Calculated properties

| Crystal | Space group | System | Theory | Remark | Result | measured |
|---|---|---|---|---|---|---|
| tetragonal ThGeTe | I4/mmm | - | SevenNet-0 (machine-learned potential) | - | Voigt–Reuss–Hill shear modulus 28.00 GPa; Young's modulus E in the Hill approximation 74.44 GPa; single-crystal elastic constant C11 115.6 GPa; single-crystal elastic constant C12 54.19 GPa; single-crystal elastic constant C13 58.97 GPa; single-crystal elastic constant C33 85.24 GPa | - |
| GaAlSb2 | Cm | - | PET-MAD-S 1.6 (machine-learned potential) | - | Voigt–Reuss–Hill shear modulus 26.86 GPa; Young's modulus E in the Hill approximation 68.33 GPa; Γ-point frequency of the computational cell's topmost phonon branch 314.8 cm-1; Poisson's ratio from the Hill-averaged bulk and shear moduli 0.272; Vickers hardness (empirical model) 4.055 GPa; polycrystalline longitudinal sound velocity 4.213 km/s | Al0.5Ga0.5Sb (alloy, F-43m): Knoop hardness 335 kgf/mm² (polycrystal) |
| trigonal Pd2Cu2InSnBi2 | P3m1 | 1 + 1 superlattice | PET-MAD-S 1.6 (machine-learned potential) | - | Voigt–Reuss–Hill shear modulus 24.54 GPa; Young's modulus E in the Hill approximation 67.27 GPa; single-crystal elastic constant C11 108.7 GPa; single-crystal elastic constant C12 80.23 GPa; single-crystal elastic constant C13 67.94 GPa; single-crystal elastic constant C33 129.4 GPa | - |
| orthorhombic In2Al2As2BiSb | Pmm2 | 1 + 1 superlattice | PET-OMAD-S (machine-learned potential) | - | Voigt–Reuss–Hill shear modulus 22.12 GPa; Young's modulus E in the Hill approximation 57.78 GPa | - |
| orthorhombic Au2Pd2In3Sn | Pmm2 | - | PET-OMAD-S (machine-learned potential) | - | Voigt–Reuss–Hill shear modulus 22.58 GPa; Young's modulus E in the Hill approximation 62.82 GPa; Γ-point frequency of the computational cell's topmost phonon branch 178.9 cm-1 | - |
| orthorhombic FeCoPt2Pd2Ni2 | Pmmm | 1 + 1 superlattice | MACE-MPA-0 (machine-learned potential) | - | Voigt–Reuss–Hill shear modulus 84.46 GPa; Young's modulus E in the Hill approximation 221.9 GPa | - |
| orthorhombic InGaAlAs2Sb | Pmn21 | 2 + 2 superlattice | PET-OMat-S (machine-learned potential) | - | Voigt–Reuss–Hill shear modulus 29.23 GPa; Young's modulus E in the Hill approximation 73.71 GPa | - |
| triclinic HfZrSn2O8 | P-1 | 1 + 1 superlattice | SevenNet-0 (machine-learned potential) | - | Voigt–Reuss–Hill shear modulus 82.41 GPa; Young's modulus E in the Hill approximation 214.3 GPa; Γ-point frequency of the computational cell's topmost phonon branch 725.5 cm-1; Poisson's ratio from the Hill-averaged bulk and shear moduli 0.300; polycrystalline longitudinal sound velocity 6.498 km/s; transverse sound velocity vt of the polycrystalline aggregate 3.471 km/s | - |
| trigonal Ag2AlGaTe4 | P3m1 | 1 + 1 superlattice | PET-MAD-S 1.6 (machine-learned potential) | - | Voigt–Reuss–Hill shear modulus 10.95 GPa; Young's modulus E in the Hill approximation 30.28 GPa; single-crystal elastic constant C11 59.48 GPa; single-crystal elastic constant C12 37.70 GPa; single-crystal elastic constant C13 29.29 GPa; single-crystal elastic constant C33 78.06 GPa | - |
| YNiIr | Pma2 | 2 + 2 superlattice | PET-OMat-S (machine-learned potential) | - | Voigt–Reuss–Hill shear modulus 61.69 GPa; Young's modulus E in the Hill approximation 162.9 GPa; Poisson's ratio from the Hill-averaged bulk and shear moduli 0.320; polycrystalline longitudinal sound velocity 4.556 km/s; transverse sound velocity vt of the polycrystalline aggregate 2.343 km/s; Debye temperature from elastic constants 305.4 K | - |
| orthorhombic Ir2Au3 | Immm | - | MACE-MPA-0 (machine-learned potential) | - | Voigt–Reuss–Hill shear modulus 44.86 GPa; Young's modulus E in the Hill approximation 124.5 GPa; Γ-point frequency of the computational cell's topmost phonon branch 143.0 cm-1 | - |
| monoclinic Cu2ZnSnSe2S2 | C2 | 1 + 1 superlattice | PET-MAD-S 1.6 (machine-learned potential) | - | Voigt–Reuss–Hill shear modulus 27.23 GPa; Young's modulus E in the Hill approximation 71.75 GPa; Γ-point frequency of the computational cell's topmost phonon branch 298.3 cm-1 | - |
| triclinic FeCoPdPtB4 | P1 | 2 + 2 superlattice | SevenNet-0 (machine-learned potential) | doubtful: it relaxed to a cell whose proportions differ from the given one's by over 8% | Voigt–Reuss–Hill shear modulus 33.81 GPa; Young's modulus E in the Hill approximation 96.26 GPa | - |
| trigonal Ta2SnPbS4 | P-3m1 | 1 + 1 superlattice | PET-MAD-S 1.6 (machine-learned potential) | - | Voigt–Reuss–Hill shear modulus 26.11 GPa; Young's modulus E in the Hill approximation 69.45 GPa; Γ-point frequency of the computational cell's topmost phonon branch 378.1 cm-1; Poisson's ratio from the Hill-averaged bulk and shear moduli 0.330 | - |
| trigonal In2AlGaO6 | P-3m1 | 2 + 2 superlattice | SevenNet-l3i5+D3(BJ) (machine-learned potential) | - | Voigt–Reuss–Hill shear modulus 77.33 GPa; Young's modulus E in the Hill approximation 202.7 GPa; Poisson's ratio from the Hill-averaged bulk and shear moduli 0.311; polycrystalline longitudinal sound velocity 6.775 km/s; transverse sound velocity vt of the polycrystalline aggregate 3.550 km/s; Debye temperature from elastic constants 524.8 K | - |
| monoclinic La2MnCoSiGe | Pm | 2 + 2 superlattice | SevenNet-l3i5 (machine-learned potential) | - | Voigt–Reuss–Hill shear modulus 21.63 GPa; Young's modulus E in the Hill approximation 57.25 GPa | - |
| monoclinic CsKPtC2 | P2/m | 1 + 1 superlattice | PET-OMAD-S (machine-learned potential) | - | Voigt–Reuss–Hill shear modulus 16.10 GPa; Young's modulus E in the Hill approximation 42.50 GPa; Poisson's ratio from the Hill-averaged bulk and shear moduli 0.320; polycrystalline longitudinal sound velocity 3.486 km/s; transverse sound velocity vt of the polycrystalline aggregate 1.794 km/s; Debye temperature from elastic constants 202.0 K | - |
| monoclinic PdNiSiGe | P21 | 2 + 2 superlattice | MACE-MPA-0 (machine-learned potential) | - | Voigt–Reuss–Hill shear modulus 53.35 GPa; Young's modulus E in the Hill approximation 141.5 GPa | - |
| monoclinic RuPtNi2Si2Ge2 | Pm | 1 + 1 superlattice | MACE-MPA-0 (machine-learned potential) | - | Voigt–Reuss–Hill shear modulus 62.51 GPa; Young's modulus E in the Hill approximation 166.2 GPa; Γ-point frequency of the computational cell's topmost phonon branch 396.2 cm-1; Poisson's ratio from the Hill-averaged bulk and shear moduli 0.329; polycrystalline longitudinal sound velocity 5.225 km/s; transverse sound velocity vt of the polycrystalline aggregate 2.638 km/s | - |
| W2VCrN4 | P2/m | 1 + 1 superlattice | PET-OMat-S (machine-learned potential) | - | Voigt–Reuss–Hill shear modulus 226.2 GPa; Young's modulus E in the Hill approximation 553.3 GPa; Γ-point frequency of the computational cell's topmost phonon branch 641.7 cm-1; Poisson's ratio from the Hill-averaged bulk and shear moduli 0.223; polycrystalline longitudinal sound velocity 7.380 km/s; transverse sound velocity vt of the polycrystalline aggregate 4.407 km/s | - |
| trigonal ordered Al0.5Ga0.5As | P3m1 | 2 + 2 superlattice | MACE-MPA-0+D3(BJ) (machine-learned potential) | - | Voigt–Reuss–Hill shear modulus 33.51 GPa; Young's modulus E in the Hill approximation 88.57 GPa | - |
| tetragonal Th2N2BrCl | P4mm | 1 + 1 superlattice | r²SCAN | - | Voigt–Reuss–Hill shear modulus 39.19 GPa; Young's modulus E in the Hill approximation 97.61 GPa; Poisson's ratio from the Hill-averaged bulk and shear moduli 0.245; polycrystalline longitudinal sound velocity 3.777 km/s; transverse sound velocity vt of the polycrystalline aggregate 2.194 km/s; Debye temperature from elastic constants 264.2 K | - |
| orthorhombic SnPbSi4Ge6 | Pmm2 | 1 + 1 superlattice | PET-MAD-S 1.6 (machine-learned potential) | - | Voigt–Reuss–Hill shear modulus 37.68 GPa; Young's modulus E in the Hill approximation 94.87 GPa; Poisson's ratio from the Hill-averaged bulk and shear moduli 0.259; polycrystalline longitudinal sound velocity 4.789 km/s; transverse sound velocity vt of the polycrystalline aggregate 2.731 km/s; Debye temperature from elastic constants 313.5 K | - |
| Sr6SnGeO2 | Pmma | 2 + 2 superlattice | PBEsol | doubtful | Voigt–Reuss–Hill shear modulus 36.03 GPa; Young's modulus E in the Hill approximation 87.09 GPa; Poisson's ratio from the Hill-averaged bulk and shear moduli 0.208; polycrystalline longitudinal sound velocity 4.494 km/s; transverse sound velocity vt of the polycrystalline aggregate 2.727 km/s; Debye temperature from elastic constants 304.1 K | - |
| CdHgZn2S2Se2 | P3m1 | 1 + 1 superlattice | Stillinger-Weber (force field) | - | Voigt–Reuss–Hill shear modulus 32.60 GPa; Young's modulus E in the Hill approximation 84.53 GPa; single-crystal elastic constant C11 114.0 GPa; single-crystal elastic constant C12 47.08 GPa; single-crystal elastic constant C13 44.42 GPa; single-crystal elastic constant C33 122.6 GPa | - |
| monoclinic FeCuNi2 | P2/m | - | EAM (force field) | - | Voigt–Reuss–Hill shear modulus 64.57 GPa; Young's modulus E in the Hill approximation 168.5 GPa; Γ-point frequency of the computational cell's topmost phonon branch 306.5 cm-1; Poisson's ratio from the Hill-averaged bulk and shear moduli 0.305; polycrystalline longitudinal sound velocity 5.145 km/s; transverse sound velocity vt of the polycrystalline aggregate 2.727 km/s | - |
| KAgTa2O6 | P4/mmm | 1 + 1 superlattice | MACE-MPA-0 (machine-learned potential) | - | Voigt–Reuss–Hill shear modulus 93.47 GPa; Young's modulus E in the Hill approximation 240.2 GPa; Poisson's ratio from the Hill-averaged bulk and shear moduli 0.285; polycrystalline longitudinal sound velocity 6.337 km/s; transverse sound velocity vt of the polycrystalline aggregate 3.474 km/s; Debye temperature from elastic constants 490.8 K | - |
| zinc-blende GaAs | F-43m | - | PET-MAD-S 1.6 (machine-learned potential) | - | Voigt–Reuss–Hill shear modulus 40.77 GPa; Young's modulus E in the Hill approximation 100.5 GPa; single-crystal elastic constant C11 100.6 GPa; single-crystal elastic constant C12 43.87 GPa; single-crystal elastic constant C44 52.00 GPa; Poisson's ratio from the Hill-averaged bulk and shear moduli 0.233 | shear modulus 48.7 GPa, Young's modulus 123 GPa, C11 119.04 GPa (zincblende, single crystal, 298 K, adiabatic), C12 53.2 GPa (zincblende, single crystal, pure), C44 59.44 GPa (zincblende, single crystal, 298 K, adiabatic), Poisson's ratio 0.24 |
| tetragonal MnCoNi | I4mm | - | PET-OMat-S (machine-learned potential) | - | Voigt–Reuss–Hill shear modulus 108.2 GPa; Young's modulus E in the Hill approximation 235.3 GPa; single-crystal elastic constant C11 264.9 GPa; single-crystal elastic constant C12 -54.34 GPa; single-crystal elastic constant C13 62.72 GPa; single-crystal elastic constant C33 188.3 GPa | - |
| AlInGa4P6 | P3m1 | 1 + 1 superlattice | MACE-MPA-0 (machine-learned potential) | - | Voigt–Reuss–Hill shear modulus 39.57 GPa; Young's modulus E in the Hill approximation 101.8 GPa; single-crystal elastic constant C11 137.4 GPa; single-crystal elastic constant C12 53.08 GPa; single-crystal elastic constant C13 45.82 GPa; single-crystal elastic constant C33 148.6 GPa | - |
| orthorhombic Mn2NiCuBiSb | Pmm2 | 1 + 1 superlattice | SevenNet-0 (machine-learned potential) | - | Voigt–Reuss–Hill shear modulus 22.38 GPa; Young's modulus E in the Hill approximation 61.93 GPa; Γ-point frequency of the computational cell's topmost phonon branch 202.0 cm-1 | - |
| monoclinic WMoP2SbAs | Cm | 1 + 1 superlattice | MACE-MPA-0 (machine-learned potential) | - | Voigt–Reuss–Hill shear modulus 71.63 GPa; Young's modulus E in the Hill approximation 184.4 GPa; Γ-point frequency of the computational cell's topmost phonon branch 325.3 cm-1; Poisson's ratio from the Hill-averaged bulk and shear moduli 0.287; polycrystalline longitudinal sound velocity 5.241 km/s; transverse sound velocity vt of the polycrystalline aggregate 2.863 km/s | - |